Calculated properties

Task: estimate the r²SCAN+SOC result for Sn2VZr8 (Immm).
Answer: magnetocrystalline anisotropy coefficient 0.14 MJ/m³ and magnetocrystalline energy 0.22 meV per magnetic atom

Q: What does r²SCAN+SOC give for Sc2FeBiO6 (R3)?
A: The magnetocrystalline anisotropy coefficient is 0.068 MJ/m³ and the magnetocrystalline energy is 0.052 meV per magnetic atom.